formula & system & theory & remark & result \\
\hline
baddeleyite-type hafnium dioxide & Ti atom occupying a Hf lattice site, net spin 0 μB at charge 0 and 1 μB at charge -1 & HISS & this method missed its lab check & (0/-) charge transition level above the VBM 3.91 eV; (0/-) charge transition level below the CBM 2.66 eV \\
dissociation of SiI2N(C(CH3)(NCH(CH3)2))(CH(CH3)2)* into SiIN(C(CH3)(NCH(CH3)2))(CH(CH3)2)* and I* on Ni/Si-terminated NiSi(111) & - & rev-vdW-DF2 & not checked against measurements; the surface itself rearranges & surface reaction energy ΔE, each adsorbate in its own cell -0.66 eV \\
amorphous Ga2O3 & O atom (bonded to 3 Ga at 1.86 to 1.93 Å), defect-free, quenched sample 2 & LAK on r2SCAN geometries & such values missed their lab check; a learned potential made the glass & ¹⁷O quadrupole coupling C_Q (eQV_zz/h) 5.56 MHz \\
the reaction Al(N(CH3)2)* → Al* + N(CH3)2* on Mo(110) & - & harmonic transition-state theory on rev-vdW-DF2 & this method missed its lab check on barriers & log10 of the forward rate coefficient in s⁻¹ at 200 °C 7.3; log10 of the forward rate coefficient in s⁻¹ at 300 °C 8.3; log10 of the forward rate coefficient in s⁻¹ at 400 °C 9.0; log10 of the site-normalized backward rate constant in s⁻¹ at unit coverages, 300 °C 7.0 \\
Wulff-shaped particle of tetragonal (P42/nmc) Hf0.5Zr0.5O2 & bare, from bulk and surface energies alone & r2SCAN on r2SCAN+rVV10 geometries & the same calculation in r2SCAN+rVV10 missed its lab check; rough under about 2 nm & equivalent sphere diameter below which it is more stable than the monoclinic (P21/c) phase (at that phase's density) 1.0 nm \\
3-atom Ir cluster on TiN(111), with a full layer of O in the places of the next N, and H on one O in three & lowest form found, unreacted with the surface & r2SCAN+rVV10 & this method missed its lab check; rests on an intact structure that is metastable against reacting with the surface; an idealized termination & average adatom–adatom binding energy per atom of the cluster, isolated-adatom reference (positive = attractive) 2.38 eV; single-atom removal energy, referenced to an isolated adatom on the surface 3.83 eV; E_form per atom (vs. bulk metal) 3.82 eV; cohesive energy per atom of the adsorbed cluster, including its bonding to the surface, vs. free atoms (positive = bound) 3.75 eV \\
second transition state in the aqueous oxidation of the Si-Sn bond of SiH2(OH)-SnH3 (a cluster model of SiGeSn) by HO2⁻ & 3 further explicit waters, etchant at 1 mol/L, multistep oxidation; at this point: Si-Sn breaks & ωB97M-V/SMD//B3LYP-D4 & - & Wiberg bond index of the Si–Sn bond to the leaving group 0.67; IAO charge on the central Si atom 1.01 e; IAO partial charge of the leaving tin atom 0.23 e \\
atomic O adsorbed on amorphous SiO2 with 2.1 OSiMe3 and 2.1 OH per nm² & coverage 0.69 per nm², reacted: CH3O (with CH3 from the surface, on Si) & r2SCAN+rVV10 & not checked against measurements; one small patch, and a learned potential made the glass; the surface is metastable, as it has a lower form; other products may be lower & energy change on reactive adsorption of the gas-phase molecule (negative if exothermic) -5.37 eV \\
CO-precovered Rh(111) (9.9 CO per nm²) with adsorbed CH3CHCH2 & 1.01 nm² cell & rev-vdW-DF2 & - & net QTAIM charge on the adsorbate 0.26 e; adsorption-induced work function shift Δφ -0.40 eV; largest harmonic frequency of the adsorbed species 3207 cm⁻¹ \\
zinc-blende ZnTe & H atom occupying a Te lattice site & DD-RSH-CAM & - & distance between H and its nearest neighbor Zn in the -3 charge state 1.66 angstrom; H dopant offset from the lattice site at q = -3 1.57 angstrom \\
freestanding AlN thin film with (0001) orientation and 2 cation layers derived from the wurtzite structure (P63mc) & bare, faces named by its polarization as cut & one-shot HSE06 on r2SCAN+rVV10 orbitals and geometries & not checked against measurements; the film left that phase as it relaxed, and what it became depends on the search & surface excess energy per unit area relative to the parent crystal, averaged over both sides 1.335 J m-2; excess energy over wurtzite bulk (P63mc) 694.2 meV per cation \\
amorphous InGaZnO_x (In/Ga/Zn molar ratio 2/2/1) & Zn atom (neighbours O at 1.93, 2.02, 2.10, 2.10 and 2.21 Å; nearest metal Zn at 2.67 Å), defect-free, quenched sample 4 & LAK ΔSCF on r2SCAN geometries & not checked against measurements; a learned potential made the glass & Zn 2p core-level binding energy shift relative to the Zn average in the defect-free film -0.06 eV \\